Computed values

| formula | symmetry | case | functional | remark | result |
|---|---|---|---|---|---|
| mullite-type Bi2Al4O9 | - | point defect Co(Al) (6-fold site), site fraction 1/8 | r²SCAN | - | substitutional energy 5.17 eV |
| FeCuAs2O6 | R3, #146 | - | GGA-PBEsol | - | max. atomic spin moment ms 2.169 Bohr magnetons |
| barium iridium oxide (Ba8IrO2) | P-1, #2 | point defect Vac(Ba)^0 (9-fold site), 33-atom simulation cell | HSE | doubtful: the average over energy may be far from the value at the Fermi level itself, and can even change the other way | density of states within about 0.4 eV of the Fermi energy 0.691 states/eV per atom |
| Cd3Zn5O8 | Pm | - | r²SCAN | - | computed energy gap 0.37 eV |
| SrMnSi | - | (100) film, about 10 Å thick (on the ordered crystal's own axes), with La for the outermost Sr | GGA-PBEsol | doubtful | work function 3.14 eV |
| alpha-arsenic tritelluride | C2/m, #12 | point defect Mo(As) (6-fold site), with 8.33% molybdenum | rMS-RPBEl | - | total magnetic moment per cell 3.001 Bohr magnetons; max. atomic spin moment ms 2.176 Bohr magnetons |
| gadolinium cobalt aluminum germanide (Gd2CoAl4Ge2) | I4/mmm, #139 | (001) surface plane, 9.7 Å thin film | vdW-DF2 | - | computed energy gap 0.00 eV |
| MgNi3F8 | R-3m | sheet, 1 layer | rev-vdW-DF2 | - | E_vac − E_VBM 7.44 eV |
| HfTiPtS6 | P3m1 | - | r²SCAN0 | - | computed largest spacing between adjacent energy levels near the Fermi level 1.711 eV; computed energy gap between occupied and unoccupied states 1.711 eV |
| Ba4Si5Ge3 | R3, #146 | - | r²SCAN | doubtful: the gap is so narrow that the bands may be inverted | hole eff. mass (directional harmonic avg.) 0.200 mₑ |
| intermetallic VNi8 | I4/mmm, #139 | (101) surface plane, 9.4 Å thin film | r²SCAN | doubtful | density of states within about 0.2 eV of the Fermi energy 1.057 states/eV per atom; DOS spin polarization near EF -53.03 %; max. atomic spin moment ms 1.020 Bohr magnetons |
| C15 YbFe2 | Fd-3m, #227 | - | PBEsol+SOC | 4f moments left out | density of states within about 0.4 eV of the Fermi energy 1.075 states/eV per atom; max. atomic spin moment ms 1.676 Bohr magnetons; maximum absolute local orbital moment 0.040 Bohr magnetons |